First-principles data

We ran WC on MnPtNi4 (#65) (+1.5% uniaxial strain along [100]) and found that its density of electronic states g(E) within roughly 0.2 eV on either side of the Fermi level is 1.100 states/eV per atom, its spin polarisation in the vicinity of the Fermi level is -38.92 % and its largest on-site spin moment is 3.353 μB.
We ran DFT-HSE06 on C49 hafnium disilicide and found that its density of electronic states g(E) within roughly 0.2 eV on either side of the Fermi level is 0.240 states/eV per atom.
When PtAu5 (C2/m) is calculated with LDA (VWN), the density of electronic states g(E) within roughly 0.2 eV on either side of the Fermi level is 0.340 states/eV per atom.
When TiPd (Pmma) (on the lattice of TiAg) is calculated with DFT-PBEsol, the density of electronic states g(E) within roughly 0.2 eV on either side of the Fermi level is 1.122 states/eV per atom and the average Fermi velocity is 3.085 10⁵ m/s.
When YZr3N4 (#65) is calculated with WC, the density of electronic states g(E) within roughly 0.2 eV on either side of the Fermi level is 0.279 states/eV per atom.
We ran DFT-r2SCAN on LaIr3Ge2 (#191) and found that its density of electronic states g(E) within roughly 0.2 eV on either side of the Fermi level is 0.329 states/eV per atom, its direction-averaged ω_p is 4.959 eV, its in-plane Drude plasma frequency is 2.846 eV, its c-axis Drude plasma frequency is 7.588 eV, its ρ × λ (directional average) is 17.54 10⁻¹⁶ Ω m² and its basal-plane ρλ is 40.46 10⁻¹⁶ Ω m².
We ran DFT-HSE06 on Al2B (#166) and found that its density of electronic states g(E) within roughly 0.2 eV on either side of the Fermi level is 0.239 states/eV per atom.
We ran DFT-r2SCAN on Zr4In2CO (#164) and found that its density of electronic states g(E) within roughly 0.2 eV on either side of the Fermi level is 0.479 states/eV per atom.
We ran LDA (VWN) on Ti2Mo (#12) and found that its density of electronic states g(E) within roughly 0.2 eV on either side of the Fermi level is 1.448 states/eV per atom and its average Fermi velocity is 2.653 10⁵ m/s.
We ran v2-sregTM on ZnSnBi2 (#122) and found that its density of electronic states g(E) within roughly 0.2 eV on either side of the Fermi level is 0.076 states/eV per atom.
When D022 VNi3 (+3.38% shear strain between [100] and [001]) is calculated with WC, the density of electronic states g(E) within roughly 0.2 eV on either side of the Fermi level is 0.671 states/eV per atom and the average Fermi velocity is 2.708 10⁵ m/s.
We ran DFT (LDA) on YZr2Rh3 (#123) (remark: doubtful) and found that its density of electronic states g(E) within roughly 0.2 eV on either side of the Fermi level is 0.809 states/eV per atom.
When YPdHgGe2 (#119) is calculated with PBEsol+SOC, the density of electronic states g(E) within roughly 0.2 eV on either side of the Fermi level is 0.248 states/eV per atom.
We ran rSCAN on Mg2RuSn (#194) (on the lattice of Mg2RuGa) and found that its density of electronic states g(E) within roughly 0.2 eV on either side of the Fermi level is 0.524 states/eV per atom.
We ran DFT (LDA) on CrMn2Ni (Fm-3m) (+1.2% biaxial strain in the (001) plane) (remark: doubtful) and found that its density of electronic states g(E) within roughly 0.2 eV on either side of the Fermi level is 1.342 states/eV per atom, its average Fermi velocity is 1.817 10⁵ m/s, its spin polarisation in the vicinity of the Fermi level is -46.48 %, its largest on-site spin moment is 1.878 μB, its elastic strain energy is 1.364 meV atom⁻¹ and its average in-plane stress (tensile positive) is 2.030 GPa.
We ran DFT-r2SCAN on Pt2CuAl (#47) and found that its density of electronic states g(E) within roughly 0.2 eV on either side of the Fermi level is 0.224 states/eV per atom, its average Fermi velocity is 8.912 10⁵ m/s, its direction-averaged ω_p is 6.401 eV and its ρ × λ (directional average) is 12.21 10⁻¹⁶ Ω m².